## rhombohedral Ga<sub>2</sub>InLa<sub>4</sub> in R-3m, (10-11) facet, 8.9 Å thick film
r²SCAN results
density of electronic states g(E) within roughly 0.2 eV on either side of the Fermi level: 0.716 states/eV per atom

## hexagonal AlInMg<sub>4</sub>Pt<sub>2</sub> in P-6m2, (11-20) facet, 6.7 Å thick film
HSEsol results
density of electronic states g(E) within roughly 0.2 eV on either side of the Fermi level: 0.427 states/eV per atom

## monoclinic HfSe<sub>3</sub>TeTi in Pm, sheet, 2-layer-thick film
rVV10 results
density of electronic states g(E) within roughly 0.2 eV on either side of the Fermi level: 0.272 states/eV per atom

## monoclinic CoCr<sub>3</sub>Te<sub>8</sub> in C2/m, sheet, 2-layer-thick film
r²SCAN results
density of electronic states g(E) within roughly 0.2 eV on either side of the Fermi level: 0.465 states/eV per atom
spin polarization around the Fermi energy: 15.04 %
maximum site-projected spin moment: 3.042 Bohr magnetons

## monoclinic Ni<sub>2</sub>Pt<sub>2</sub>W in C2/m, (001) facet, 8.6 Å thick film
GGA-PBEsol results
density of electronic states g(E) within roughly 0.2 eV on either side of the Fermi level: 1.154 states/eV per atom

## orthorhombic CoMgZr in Cmcm, (001) facet, 11.9 Å thick film
r2SCAN+rVV10 results
density of electronic states g(E) within roughly 0.2 eV on either side of the Fermi level: 0.839 states/eV per atom

## trigonal MnSbTe in P3m1
rVV10 results
density of electronic states g(E) within roughly 0.2 eV on either side of the Fermi level: 0.502 states/eV per atom
mean magnitude of the group velocity on the Fermi surface: 6.125 10⁵ m/s
spin polarization around the Fermi energy: -1.92 %
Voigt–Reuss–Hill shear modulus: 14.30 GPa
Young's modulus (Voigt–Reuss–Hill average): 37.93 GPa
stiffness matrix element C11: 62.17 GPa

## tetragonal Ni<sub>3</sub>WZn<sub>2</sub> in P4/mmm, (101) facet, 12.9 Å thick film
r2SCAN+rVV10 results
density of electronic states g(E) within roughly 0.2 eV on either side of the Fermi level: 0.554 states/eV per atom

## tetragonal Ta<sub>4</sub>TiW<sub>5</sub> in P4/mmm, (110) facet, 4.5 Å thick film
r2SCAN+SOC results
remark: doubtful
density of electronic states g(E) within roughly 0.2 eV on either side of the Fermi level: 1.405 states/eV per atom

## monoclinic GeNi<sub>2</sub>V in P2<sub>1</sub>/m
HSE results
density of electronic states g(E) within roughly 0.2 eV on either side of the Fermi level: 0.382 states/eV per atom

## tetragonal Hf<sub>4</sub>Pd in I4/mmm, (110) facet, 4.5 Å thick film
MVS results
density of electronic states g(E) within roughly 0.2 eV on either side of the Fermi level: 0.837 states/eV per atom

## tetragonal Nb<sub>2</sub>Rh in I4/mcm, (100) facet, 12.4 Å thick film
GGA-PBEsol results
density of electronic states g(E) within roughly 0.2 eV on either side of the Fermi level: 1.073 states/eV per atom

## rhombohedral AuSbSn<sub>2</sub> in R-3m, (11-20) facet, 8.4 Å thick film
LDA (VWN) results
density of electronic states g(E) within roughly 0.2 eV on either side of the Fermi level: 0.454 states/eV per atom

## rhombohedral AgBaZn<sub>2</sub> in R3m
GGA-PBEsol results
density of electronic states g(E) within roughly 0.2 eV on either side of the Fermi level: 0.582 states/eV per atom
mean magnitude of the group velocity on the Fermi surface: 5.437 10⁵ m/s
Voigt–Reuss–Hill shear modulus: 15.34 GPa
Young's modulus (Voigt–Reuss–Hill average): 41.07 GPa
stiffness matrix element C11: 88.32 GPa
stiffness matrix element C12: 34.99 GPa

## rhombohedral Au<sub>3</sub>BaSi in R3m, (11-20) facet, 6.8 Å thick film
HSE03 results
remark: doubtful: the cells may differ in a second way, such as a distortion that only some of them made, so their differences needn't come from the stated change
density of electronic states g(E) within roughly 0.2 eV on either side of the Fermi level: 0.614 states/eV per atom

## monoclinic Al<sub>6</sub>Cu<sub>2</sub>NiPt in Cm
LDA results
density of electronic states g(E) within roughly 0.2 eV on either side of the Fermi level: 0.194 states/eV per atom

## trigonal As<sub>2</sub>C<sub>2</sub>HfTi<sub>3</sub> in P3m1
r²SCAN results
density of electronic states g(E) within roughly 0.2 eV on either side of the Fermi level: 0.629 states/eV per atom

## CoLaNiP<sub>2</sub>, (100) film, thickness ≈ 8 Å
r²SCAN results
density of electronic states g(E) within roughly 0.2 eV on either side of the Fermi level: 0.495 states/eV per atom
spin polarization around the Fermi energy: 9.47 %
maximum site-projected spin moment: 0.998 Bohr magnetons

## orthorhombic Ni<sub>2</sub>PPd in Cmcm, (001) facet, 6.5 Å thick film
HSE results
density of electronic states g(E) within roughly 0.2 eV on either side of the Fermi level: 0.291 states/eV per atom

## rhombohedral Cl<sub>6</sub>Cu<sub>2</sub>Mo in R-3, sheet, layer number N = 1
PBEsol+SOC results
density of electronic states g(E) within roughly 0.2 eV on either side of the Fermi level: 0.518 states/eV per atom
maximum site-projected spin moment: 1.790 Bohr magnetons
highest atom-resolved orbital moment m<sub>L</sub> in absolute value: 0.069 Bohr magnetons

## hexagonal AlCo<sub>3</sub>Nb<sub>2</sub> in P6<sub>3</sub>/mmc, (10-10) facet, 4.2 Å thick film
HSEsol results
density of electronic states g(E) within roughly 0.2 eV on either side of the Fermi level: 0.521 states/eV per atom

## rhombohedral Al<sub>4</sub>Ir<sub>2</sub>LaPd in R-3m
HISS results
density of electronic states g(E) within roughly 0.2 eV on either side of the Fermi level: 0.296 states/eV per atom

## YAgAl in P-62m, (10-10) surface, 12.4 Å film
r²SCAN results
density of electronic states g(E) within roughly 0.2 eV on either side of the Fermi level: 0.669 states/eV per atom

## orthorhombic RhW in Pmma, (100) facet, 13.2 Å thick film
rev-vdW-DF2 results
density of electronic states g(E) within roughly 0.2 eV on either side of the Fermi level: 0.748 states/eV per atom

## tetragonal NbSnY in P4/nmm, (100) facet, 8.3 Å thick film
HISS results
remark: doubtful
density of electronic states g(E) within roughly 0.2 eV on either side of the Fermi level: 0.389 states/eV per atom

## cubic HgPd in P2<sub>1</sub>3, (001) facet, 10.4 Å thick film
GGA-PBEsol results
density of electronic states g(E) within roughly 0.2 eV on either side of the Fermi level: 0.344 states/eV per atom

## Sc2PdZn6 in C2/m
OFR2 results
density of electronic states g(E) within roughly 0.2 eV on either side of the Fermi level: 0.489 states/eV per atom

## hexagonal InPtSr in P-62m
r2SCAN+SOC results
density of electronic states g(E) within roughly 0.2 eV on either side of the Fermi level: 0.519 states/eV per atom

## tetragonal Co<sub>5</sub>Pd in P4/mmm, (110) facet, 7.2 Å thick film
WC results
density of electronic states g(E) within roughly 0.2 eV on either side of the Fermi level: 1.230 states/eV per atom
spin polarization around the Fermi energy: -76.41 %
maximum site-projected spin moment: 1.905 Bohr magnetons

## tetragonal Co<sub>2</sub>Ni<sub>2</sub>Pt in I4/mmm, (110) facet, 5.5 Å thick film
HSE results
remark: doubtful: the run may have ended in a false, metastable or unconverged electronic or spin state
density of electronic states g(E) within roughly 0.2 eV on either side of the Fermi level: 0.228 states/eV per atom
spin polarization around the Fermi energy: 15.49 %
maximum site-projected spin moment: 2.246 Bohr magnetons

## monoclinic SSe<sub>3</sub>SnTi in Cm, sheet, 2-layer-thick film
r2SCAN+D3(BJ) results
density of electronic states g(E) within roughly 0.2 eV on either side of the Fermi level: 0.194 states/eV per atom

## tetragonal Ge<sub>2</sub>LaMnNb in I-4m2
GGA-PBEsol results
density of electronic states g(E) within roughly 0.2 eV on either side of the Fermi level: 0.683 states/eV per atom
spin polarization around the Fermi energy: 26.82 %
Voigt–Reuss–Hill shear modulus: 44.86 GPa
Young's modulus (Voigt–Reuss–Hill average): 116.7 GPa
stiffness matrix element C11: 129.7 GPa
stiffness matrix element C12: 94.59 GPa